* PrRhSi2 (Cmcm), (110) surface, ending in Pr over Si: DFT (r2SCAN) surface energy per unit area 1.47 J/m^2
* Bi2OSr4(103) slab (#139), terminated by half a layer of Sr, with Bi beneath: r2SCAN+rVV10 surface energy per unit area 0.81 J/m^2
* C3Hf2Zr(10-10) slab (#164), terminated by half a layer of ZrC, with HfC beneath: DFT (r2SCAN) surface energy per unit area 3.48 J/m^2
* BiSbTe3(001) slab (#10), terminated by 2 Te, with BiSb beneath: r2SCAN+rVV10 surface energy per unit area 0.16 J/m^2
* C14 Os2Sm(10-10) slab, Sm2Os-terminated, with 2 Os beneath: DFT (r2SCAN) surface energy per unit area 2.00 J/m^2
* AuIrS3Sn(011) slab (#63), S-terminated, with S and SnS beneath: DFT (r2SCAN) surface energy per unit area 0.43 J/m^2
* C4TaTi4(101) slab (#87), Ti-terminated, with C and Ti beneath: DFT (r2SCAN) surface energy per unit area 2.75 J/m^2
* rhombohedral FeLaO3(10-11) slab (#167), terminated by half a layer of LaO, with O beneath: r2SCAN+U surface energy per unit area 1.43 J/m^2
* Li8O6Pt(10-11) slab (#148), Li-terminated, with O beneath: DFT (r2SCAN) surface energy per unit area 0.97 J/m^2
* Cl3NdO12(10-10) slab (#176), terminated by half a layer of O, with half a layer of O and Cl beneath: DFT (r2SCAN) surface energy per unit area 0.16 J/m^2
* Eu2Ge(101) slab (#62), Ge-terminated, with Eu beneath: DFT (r2SCAN) surface energy per unit area 0.81 J/m^2
* GeSnTe2(001) slab (#62), Ge-terminated, with Te beneath: r2SCAN+rVV10 surface energy per unit area 0.12 J/m^2
* O7Sc2Zr2(111) slab (#12), O-terminated, with O and Sc beneath: DFT (r2SCAN) surface energy per unit area 0.91 J/m^2
* ZnO (F-43m), (100) surface, ending in half a plane of Zn over O: DFT (r2SCAN) surface energy per unit area 1.82 J/m^2
* YNi2 (Fd-3m), (311) surface, ending in half a plane of Ni over Y: DFT (r2SCAN) surface energy per unit area 1.62 J/m^2
* B3Mn2(010) slab (#63), Mn-terminated, with B beneath: DFT (r2SCAN) surface energy per unit area 1.85 J/m^2
* sinhalite (AlBMgO4), (121) slab, terminated by half a layer of O, with 3 O beneath: DFT (r2SCAN) surface energy per unit area 1.64 J/m^2
* Ba2La3Si3O12F (P63/m), (10-11) surface, ending in half a plane of O over half a plane of La, O, half a plane of O and Si: DFT (r2SCAN) surface energy per unit area 1.02 J/m^2
* Cd4MgS5(210) slab (#82), Cd4MgS5-terminated, with Cd4MgS5 beneath: r2SCAN+rVV10 surface energy per unit area 0.63 J/m^2
* CaMoO3 (Pnma), (001) surface, ending in 2 O over O: DFT (r2SCAN) surface energy per unit area 1.43 J/m^2
* La5Pt2O12 (C2/m), (100) surface, ending in 2 La over 2 O: DFT (r2SCAN) surface energy per unit area 1.33 J/m^2
* Ge4Zr5(110) slab (#92), Ge4Zr5-terminated, with 2 Ge beneath: DFT (r2SCAN) surface energy per unit area 1.65 J/m^2
* cubic Laves phase HfZn2(100) slab, terminated by half a layer of Hf, with 2 Zn beneath: DFT (r2SCAN) surface energy per unit area 1.88 J/m^2
* θ-CuGa2(101) slab, Ga-terminated, with Cu beneath: DFT (r2SCAN) surface energy per unit area 0.81 J/m^2
* Cl3H6O6Rb3Te(11-20) slab (#167), Cl-terminated, with 2 Rb beneath: DFT (r2SCAN) surface energy per unit area 0.22 J/m^2
* Ca3GaIn2Mg3(10-10) slab (#189), Ca-terminated, with In beneath: DFT (r2SCAN) surface energy per unit area 0.88 J/m^2
* Nb2SiTe4(001) slab (#14), terminated by 2 Te, with Nb2Si beneath: r2SCAN+rVV10 surface energy per unit area 0.18 J/m^2
* CNb2(01-11) slab (#164), Nb-terminated, with C beneath: DFT (r2SCAN) surface energy per unit area 2.46 J/m^2
* Al2Ge2Yb(0001) slab (#164), Al-terminated, with Ge beneath: DFT (r2SCAN) surface energy per unit area 0.90 J/m^2
* Cl4SSm2(100) slab (#15), Cl-terminated, with Sm beneath: DFT (r2SCAN) surface energy per unit area 0.19 J/m^2
* AgBiO3 (R-3), (01-12) surface, ending in O over O and Ag: DFT (r2SCAN) surface energy per unit area 0.62 J/m^2
* B6BrCs3H12Se4(11-20) slab (#186), terminated by 2 H, with Cs beneath: DFT (r2SCAN) surface energy per unit area 0.22 J/m^2